We ran harmonic transition-state theory on optB88-vdW//rev-vdW-DF2 on the reaction Rh(MeCp)(chd)* + O* → Rh(chd)* + cyclo[C(CH3)(O)CHCHCHCH]* on Rh(211) precovered with 7.9 O per nm² (1.78 nm² cell, chd: 1,3-cyclohexadiene) (remark: the same calculation in rev-vdW-DF2 missed its lab check on clean surfaces' barriers; the layer rearranges into a higher form than its reference, and a lower one may exist; an adsorbate's ring lies on the surface, and has nearly left its metal; the barrier may be too high, as the path starts above the reactants' lowest state; the barrier may be too low, as DFT didn't follow the whole path; DFT didn't follow the whole path; may be too fast, as any rise to the separated fragments isn't counted) and found that its log10 of the forward rate constant in s⁻¹ at 200 °C, per site at unit coverages is -11.5, its log10 of the forward rate constant in s⁻¹ at 300 °C, per site at unit coverages is -7.3 and its log10 of the forward rate constant in s⁻¹ at 400 °C, per site at unit coverages is -4.4.